{"compound": "Fr2NbSeI5", "space_group": "I4mm", "method": "DFT-PBEsol", "me* [m₀]": 0.74}
{"compound": "InCdGaF6", "space_group": "#149", "system": "+3.6% (0001) biaxial strain, out-of-plane dimension fixed", "method": "DFT-HSE06", "theoretical band gap [eV]": 3.90}
{"compound": "WReSSe3", "space_group": "Pmn21", "method": "rVV10", "average volume per atom [Å^3/atom]": 20.5}
{"compound": "CsCu2BiCl6", "space_group": "#148", "method": "DFT-PBEsol", "me* [m₀]": 0.69}
{"compound": "MgIn2SnAs4", "space_group": "#121", "method": "DFT-PBEsol", "c44 [GPa]": 32.32, "Poisson's ratio from the Hill-averaged bulk and shear moduli": 0.306, "longitudinal sound velocity vl (polycrystalline) [km s⁻¹]": 4.119, "polycrystalline transverse sound velocity [km s⁻¹]": 2.179, "Debye temperature from elastic constants [K]": 239.3}
{"compound": "PbSr3S4", "space_group": "#123", "method": "rSCAN", "average volume per atom [Å^3/atom]": 27.3}
{"compound": "Al2NP", "space_group": "P3m1", "system": "-1% biaxial strain in the (0001) plane", "method": "DFT-PBEsol", "remark": "without LO-TO splitting", "top zone-centre optical mode [cm⁻¹]": 718}
{"compound": "NbSbP2O10", "space_group": "#99", "system": "under biaxial strain of -0.8% in the (001) plane", "method": "DFT-PBEsol", "energy relative to the unstrained structure [meV per atom]": 1.778, "average in-plane stress (σxx + σyy)/2 (tensile > 0) [GPa]": -3.061}
{"compound": "SrLiZn", "space_group": "#129", "method": "DFT-HSE06", "remark": "doubtful: it relaxed to a cell whose proportions differ from the given one's by over 8%", "average DOS within approximately ±0.2 eV of the Fermi level [states/eV per atom]": 0.683}
{"compound": "Cs3Au3P2", "space_group": "#166", "method": "DD-PBE0", "theoretical band gap [eV]": 2.02}
{"compound": "NiAl (nickel monoaluminide)", "space_group": "#59", "method": "DFT-r2SCAN", "incompressibility [GPa]": 170, "experimental value": "NiAl (Pm-3m): bulk modulus 166 GPa"}
{"compound": "Ag2B2TeS2Se", "space_group": "C2", "system": "+2.4% biaxial strain in the (001) plane", "method": "PET-OMAD-S (machine-learned potential)", "average volume per atom [Å^3/atom]": 18.3}